Calculations on As1 Ga3 P2 (100) (I-4m2) (5.8 Å film) with SCAN yield an electron affinity (EA) of 4.97 eV. Calculations on a neutral Ge vacancy in Zn2GeO4 (I-42d) (28-atom cell, from the pure elements) with PET-OMat-S (machine-learned potential) yield an E_f of 10.69 eV. With DFT (PBEsol), we obtain for ordered In0.4Ga0.6N (C2) a longitudinal wave velocity of the polycrystalline aggregate of 6.427 km/s, a polycrystalline transverse sound velocity of 3.490 km/s and a Debye temperature from elastic constants of 494.6 K. With r2SCAN meta-GGA, we obtain for a neutral O vacancy (next to 4 Mg and 2 Zn) in Mg5 O6 Zn1 (C2/m) (24-atom cell, from the pure elements) an E_f of 6.18 eV.